Calculated properties

## non-crystalline InGaZnO<sub>4</sub> formed by cooling at 270 kelvin per picosecond, O atom (of a hydroxyl; neighbours Zn at 1.86 Å (which has 3 O), Zn at 1.96 Å (5 O); H at 0.983 Å; 0.98 Å from the defect) at interstitial H (charge +1; as a hydroxyl; nearest metals Zn at 2.3 Å, Zn at 2.4 Å, Ga at 2.5 Å, Ga at 2.8 Å and In at 3.2 Å)
HSE06 on r2SCAN geometries results
remark: such values missed their lab check; a learned potential made the glass
quadrupole coupling C_Q of ¹⁷O: 6.45 MHz
field-gradient asymmetry η: 0.34